DFT results

[r2SCAN+SOC] ScRuNiZn (F-43m), Nb substituting for Sc, 1 in 8 (remark: doubtful: it includes the strain energy of another functional's geometry): ΔE_sub = -0.22 eV
[PET-MAD-S 1.6 (machine-learned potential)] orthorhombic magnesium ruthenium hydride Mg2RuH4 (Cmcm, no. 63), point defect Sr_Mg, 1 in 16: ΔE_sub = 0.23 eV